Computed values

Calculations on trigonal Sb₂GaAs₃ (#156) with DFT (LDA) yield a calculated E_gap of 0.00 eV.
Calculations on cubic AgRbCs₂F₆ (#225) with WC yield an enthalpy of formation of -2.11 eV/atom.
Calculations on β-quartz silica (ε_biax = -2.4% in the (0001) plane) with PET-OMAD-S (machine-learned potential) yield an energy relative to the unstrained structure of 6.716 meV per atom and a mean in-plane stress (negative in compression) of -3.220 GPa.
Calculations on rhombohedral WTaC₂ (#166) with LAK yield an electronic density of states near the Fermi level (within about 0.2 eV) of 0.353 states/eV per atom and a mean Fermi velocity ⟨v_F⟩ of 7.923 10⁵ m/s.